First-principles data

| Compound | Space group | Method | Result |
|---|---|---|---|
| NbZrGe2As2 | P4mm, #99 | MACE-MPA-0 (machine-learned potential) | formation energy from the elements -0.6 eV/atom |
| GeSi2 | C2/m, #12 | PET-OMAD-S (machine-learned potential) | Debye temperature derived from elastic moduli 444.2 K |